{"compound": "elemental silver (Ag)", "space_group": "Fm-3m, cubic", "system": "H interstitial at the 1/2⟨110⟩ edge dislocation, Burgers vector b = 1/2⟨110⟩, ξ = ⟨112⟩, glide on (111), linear defect density of 1 per 9.9 Å", "method": "PBEsol", "distance from H to its nearest atom (in the bulk) [Å]": 2.06, "Löwdin charge of H (in the bulk) [e]": -0.32}